1. tetragonal Pt₉Y₂Sb (P4/mmm, #123), Ti(Y), 1 out of 4: PBEsol ΔE_sub 0.57 eV
2. orthorhombic Pt₃Pd₅Ru (Imm2, #44): r2SCAN (remark: doubtful: the cells may be in different spin or electronic states, so their differences needn't come from the stated change) volume per atom 14.9 Å³ per atom
3. cubic Cu₄RhNb (F4̄3m, #216): r2SCAN-L N(E) within ~0.4 eV of EF 0.412 states/eV per atom
4. monoclinic Co₇Fe₂Zr₂Hf (C2, #5): PBEsol N(E) within ~0.4 eV of EF 1.280 states/eV per atom, spin polarisation in the vicinity of the Fermi level -26.42 %, maximum local spin moment 1.786 μ_B, ΔE_mix vs. R3̄m HfZr₂Co₉ and R3̄m HfZr₂Fe₉ 2.724 meV/atom
5. tetragonal Sr₅Se₄Te (I4/m, #87), (100)-oriented surface, thickness t = 14.9 Å: r2SCAN VBM depth below vacuum 4.58 eV
6. monoclinic Fe₂YLaCGe₂ (Cm, #8), V(C)⁰, 28-atom host supercell, chemical potentials taken from the elemental phases: r2SCAN (remark: doubtful) formation energy 0.45 eV
7. hexagonal Cu₃Ti₂Si (P6₃/mmc, #194): PET-OMat-S (machine-learned potential) (remark: without LO-TO splitting) highest optical phonon frequency at Γ 398 cm-1
8. tetragonal SnNbY (P4/nmm, #129): optB88-vdW N(E) within ~0.4 eV of EF 0.840 states/eV per atom
9. tetragonal Zn₄BeS₅ (I4̄m2, #119), (100)-oriented surface, thickness t = 7.4 Å: HSE06 calculated Eg 3.90 eV
10. orthorhombic EuBrI (Pnma, #62), Cl(Br), 1 out of 8: PBEsol a 8.215 angstrom, unit-cell edge length b 4.658 angstrom, c lattice constant 9.531 angstrom, mean distance between the dopant and its 4 nearest neighbours 3.008 angstrom, volume change per atom -0.889 %
11. CoZrBC, slab model of the (100) surface, film thickness ~10 Å, plane indexed on the ordered lattice, Fe replacing the outermost Co atoms: PBEsol mean NN distance 1.819 angstrom, height difference Δz between the highest and lowest atoms 8.644 angstrom, nearest-neighbor distance between a substituted site and the rest of the film 2.081 angstrom
12. NbNiSi (P4/nmm), In substituting for Si, 1 in 8: r2SCAN+rVV10 ΔE_sub 3.02 eV